Task: estimate the rev-vdW-DF2 with spin-orbit coupling result for an antiparallel bilayer of CdI2-type ZnBr2 in AbC AcB stacking (sites lettered from the bottom, anions in capitals) (remark: not checked against measurements).
Answer: average electrostatic potential at the top-layer atoms relative to the bottom-layer atoms 6.7 mV

Task: estimate the HSE06 on r2SCAN+rVV10 geometries result for parallel bilayer GaSe with AbbA BccB stacking (+2% equibiaxial strain, bottom-up stacking notation, uppercase anions) (remark: not checked against measurements).
Answer: average electrostatic potential at the top-layer atoms relative to the bottom-layer atoms -13.4 mV

Q: What does HSE06 on r2SCAN+rVV10 geometries give for a bilayer of ZrSSe (Se-Zr-S from the bottom) on ZrSSe (S-Zr-Se from the bottom) in AbC AcB stacking (sites lettered from the bottom, anions in capitals) (remark: not checked against measurements)?
A: The average electrostatic potential at the top-layer atoms relative to the bottom-layer atoms is 52.4 mV.